Calculated properties

Crystal	Symmetry	Case	Functional	Closest H-W contact [angstrom]	Closest H-C contact [angstrom]	Distance from H to the nearest ideal W lattice site [angstrom]
tungsten carbide WC	P-6m2	H_i center, ground-state configuration, H adjacent to 3 W and 6 C	r²SCAN	1.74	2.22	1.68